DFT results

With r²SCAN+rVV10, we obtain for the reaction Si-Si + NH3 → Si-NH2 + H-Si of one molecule with one Si-Si bond in amorphous SiO_x (x = 1.75) in a supercell of composition Si40O70 (at one 2.37 Å bond picked for a low transition state, with the attacked Si bonded to 3 O and 1 Si, and the leaving Si to 3 O and 1 Si at angles of 107°, 110° and 112° to the bond, at the transition state) (remark: the glass is a bond-switching model) an imaginary wavenumber with the rest of the glass held still of 342 cm-1, a distance from the attacked Si to the leaving Si of 3.27 Å, a distance from the attacked Si to the molecule's N of 1.84 Å, a distance from the molecule's N to the transferred H of 1.10 Å and a distance from the leaving Si to the transferred H of 2.14 Å.
Calculations on the reaction Nb-O + NH3 → Nb-NH2 + H-O of one molecule with one Nb-O bond in a-Nb2O5 (transition-state structure at one low-product-energy Nb–O bond of 1.86 Å, attacked Nb with 5 O neighbours, leaving O with 2 Nb neighbours, bond angle 110° to it at the leaving O) with r²SCAN+rVV10 (remark: a learned potential made the glass; other bonds change too; the attacked bond doesn't fully break) yield an imaginary wavenumber with the rest of the glass held still of 1121 cm-1, a distance from the attacked Nb to the leaving O of 2.07 Å, a distance from the attacked Nb to the molecule's N of 2.34 Å, a distance from the molecule's N to the transferred H of 1.27 Å and a distance from the leaving O to the transferred H of 1.27 Å.
Calculations on the reaction Hf-O + CH3OH → Hf-OCH3 + H-O of one molecule with one Hf-O bond in a-HfSiO4 (at one 2 Å bond picked for a low transition state, with the attacked Hf bonded to 6 O, and the leaving O to 1 Si and 1 Hf at an angle of 164° to the bond, at the transition state) with r²SCAN+rVV10 (remark: a learned potential made the glass; other bonds change too) yield an imaginary wavenumber with the rest of the glass held still of 157 cm-1, a distance from the attacked Hf to the leaving O of 2.24 Å, a distance from the attacked Hf to the molecule's O of 2.29 Å, a distance from the molecule's O to the transferred H of 1.13 Å and a distance from the leaving O to the transferred H of 1.30 Å.
With r²SCAN+rVV10, we obtain for the reaction Ga-O + NH3 → Ga-NH2 + H-O of one molecule with one Ga-O bond in a-InGaZnO4 (at the TS of a bond of 1.84 Å taken as typical, attacked Ga having 4 O neighbours, leaving O having 2 Ga and 1 Zn neighbours at 111° and 113° from the bond) (remark: a learned potential made the glass; other bonds change too; the attacked bond doesn't fully break) an imaginary wavenumber with the rest of the glass held still of 299 cm-1, a distance from the attacked Ga to the leaving O of 1.91 Å, a distance from the attacked Ga to the molecule's N of 2.48 Å, a distance from the molecule's N to the transferred H of 1.39 Å and a distance from the leaving O to the transferred H of 1.08 Å.
Calculations on the reaction Zn-O + CH3OH → Zn-OCH3 + H-O of one molecule with one Zn-O bond in a-Zn2SiO4 (transition state, typical 2.11 Å bond, attacked Zn [4 O], leaving O [1 Si, 3 Zn, 83°, 85° and 125° to the bond]) with r²SCAN+rVV10 (remark: a learned potential made the glass; other bonds change too; a higher saddle may lie on the way) yield an imaginary wavenumber with the rest of the glass held still of 143 cm-1, a distance from the attacked Zn to the leaving O of 2.82 Å, a distance from the attacked Zn to the molecule's O of 2.05 Å, a distance from the molecule's O to the transferred H of 1.27 Å and a distance from the leaving O to the transferred H of 1.13 Å.
Calculations on the reaction Si-C + CH3OH → Si-OCH3 + H-C of one molecule with one Si-C bond in amorphous SiOCN with 11 at.% H (Si40O40N18C10H14 model) (at one 1.86 Å bond picked as typical, with the attacked Si bonded to 2 O, 1 N and 1 C, and the leaving C to 2 H and 2 Si at angles of 109°, 110° and 112° to the bond, at the transition state) with r²SCAN+rVV10 (remark: the glass is a bond-switching model) yield an imaginary wavenumber with the rest of the glass held still of 528 cm-1, a distance from the attacked Si to the leaving C of 2.13 Å, a distance from the attacked Si to the molecule's O of 1.92 Å, a distance from the molecule's O to the transferred H of 1.45 Å and a distance from the leaving C to the transferred H of 1.21 Å.
Calculations on the reaction Al-O + NH3 → Al-NH2 + H-O of one molecule with one Al-O bond in a-Al2SiO5 (at one 1.72 Å bond picked for a low transition state and for a low product, with the attacked Al bonded to 4 O, and the leaving O to 2 Al at an angle of 169° to the bond, at the transition state) with r²SCAN+rVV10 (remark: a learned potential made the glass; other bonds change too; the attacked bond doesn't fully break) yield an imaginary wavenumber with the rest of the glass held still of 84 cm-1, a distance from the attacked Al to the leaving O of 1.88 Å, a distance from the attacked Al to the molecule's N of 2.46 Å, a distance from the molecule's N to the transferred H of 1.83 Å and a distance from the leaving O to the transferred H of 1.02 Å.